Calculated properties

With RPBE//rev-vdW-DF2, we obtain for the reaction MoH2Cp2* → MoHCp2* + H* on Mo(110) precovered with 4.6 NH per nm² (cell cross-section 1.75 nm^2) (remark: the clean surface's value is doubtful) a transition-state energy relative to that on the clean surface, both referenced to the gas phase of 0.76 eV.

With RPBE//rev-vdW-DF2, we obtain for the reaction Ru(dmbd)(CO)3* + O* → Ru(CH3C(CH)C(CH2)CH3)(CO)3* + OH* on Ru(0001) precovered with 5.0 O per nm² (1.59 nm² cell, dmbd: 2,3-dimethylbutadiene) (remark: the clean surface's cell may differ in width) a transition-state energy relative to that on the clean surface, both referenced to the gas phase of 1.07 eV.

Calculations on the reaction N2H4* → 2 NH2* on Ir(111) precovered with 1.9 (MeCp) per nm² (cell cross-section 1.61 nm^2) with rev-vdW-DF2 (remark: this method missed its lab check on clean surfaces' barriers; the clean surface's cell may differ in width) yield a transition-state energy relative to that on the clean surface, both referenced to the gas phase of 0.56 eV.

Calculations on the dissociation of adsorbed Al(CH3)3 into adsorbed Al(CH3)2 and CH3 on Cl-precovered, Al-terminated θ-CuAl2(001) (8.2 Cl/nm²) (cell cross-section 1.46 nm^2) with optB88-vdW//rev-vdW-DF2 (remark: the same calculation in rev-vdW-DF2 missed its lab check on clean surfaces' barriers; the surface itself rearranges; the layer rearranges into a higher form than its reference, and a lower one may exist; it binds differently on the clean surface) yield a transition-state energy relative to that on the clean surface, both referenced to the gas phase of 0.63 eV.

Calculations on bond scission in MoF6* giving MoF5* + F* on Si-terminated tetragonal MoSi2(112) after adsorption of an additional 16.9 Si atoms nm⁻² (cell cross-section 1.24 nm^2) with optB88-vdW//rev-vdW-DF2 (remark: the same calculation in rev-vdW-DF2 missed its lab check on clean surfaces' barriers; the layer has a lower arrangement that the search missed; the surface itself rearranges; counts from the reactant's rearranged layer; only an estimate, as no saddle converged; the clean surface's value is doubtful; further bonds break past the saddle) yield a transition-state energy relative to that on the clean surface, both referenced to the gas phase of -0.10 eV.

Calculations on the reaction Al(N(CH3)3)* → Al* + N(CH3)3* on Rh(111) precovered with 9.9 AlCl per nm² (cell cross-section 1.01 nm^2) with r2SCAN+rVV10//rev-vdW-DF2 (remark: the same calculation in rev-vdW-DF2 missed its lab check on clean surfaces' barriers; the saddle has no imaginary mode on a rigid slab; the surface itself rearranges; the layer rearranges into a higher form than its reference, and a lower one may exist; the slab's lower magnetic state isn't used; it binds differently on the clean surface) yield a transition-state energy relative to that on the clean surface, both referenced to the gas phase of 1.65 eV.

With rev-vdW-DF2, we obtain for the reaction Al(CH3)3* → Al(CH3)2* + CH3* on Al/Ni-terminated NiAl(110) precovered with 3.7 (Cp) per nm² (cell cross-section 1.64 nm^2) (remark: this method missed its lab check on clean surfaces' barriers; the barrier may be too high, as the path starts above the reactants' lowest state; the saddle has no imaginary mode on a rigid slab; the saddle is mainly another motion than the bond's breaking; it binds differently on the clean surface; the clean surface's cell may differ in width) a transition-state energy relative to that on the clean surface, both referenced to the gas phase of 1.35 eV.